Compound, System, Theory, Mean number of bonds to the surface [per molecule], Mean bond length from the molecule's O to the surface's Al [Å]
adsorbate-free Al(111) surface, "ordered monolayer of the carboxylic acid C7HF5O2 (R-COOH → RCOO* + ½ H2, R = pentafluorophenyl), packing density 4.15 molecules/nm², 2 per supercell", rev-vdW-DF2, 2, 1.90